clean W(110), ordered monolayer of the phosphonic acid C12H27O3P (R-PO(OH)2 → RPO3H* + ½ H2, R = dodecyl), 4.72 molecules per nm², 1 per cell by optB88-vdW on rev-vdW-DF2 geometries (remark: this kind of calculation missed its lab check; such changes were mostly too negative; noisy by about 0.05 eV) → change in work function on coating -3.10 eV
clean Cu(100), ordered monolayer of the sulfonic acid C18H38O3S (R-SO3H → RSO3* + ½ H2, R = octadecyl), 3.94 molecules per nm², 1 per cell by r2SCAN+rVV10 on rev-vdW-DF2 geometries (remark: this kind of calculation missed its lab check; such changes were mostly too negative) → change in work function on coating 0.20 eV
hydroxylated α-Al2O3(0001) (15.3 bridging OH/nm²), ordered monolayer of the aminosilane C12H29NSi (O-H* + R-SiMe2(NMe2) → O-SiMe2R* + HNMe2, R = octyl), 3.41 molecules per nm², 2 per cell by r2SCAN+rVV10 on rev-vdW-DF2 geometries (remark: this kind of calculation missed its lab check; such changes were mostly too negative) → change in work function on coating (the step in the vacuum level, with no band bending) 0.55 eV
bare rutile TiO2(110), ordered monolayer of the thiol C12H26S (R-SH → RS* + H*, R = dodecyl, H* on a surface anion), 5.23 molecules per nm², 2 per cell by rev-vdW-DF2 (remark: this kind of calculation missed its lab check; sensitive to the slab's thickness; such changes were mostly too negative; not every molecule is bonded to the surface; protons moved, so the layer isn't quite the equation's product) → change in work function on coating (the step in the vacuum level, with no band bending) -0.90 eV
clean (001) surface of monoclinic HfO2, ordered monolayer of the alcohol C12H26O (R-OH → RO* + H*, R = dodecyl, H* on a surface anion), 2.53 molecules per nm², 2 per cell by rev-vdW-DF2 (remark: this kind of calculation missed its lab check; such changes were mostly too negative; includes a rearrangement of the surface) → change in work function on coating (the step in the vacuum level, with no band bending) -0.98 eV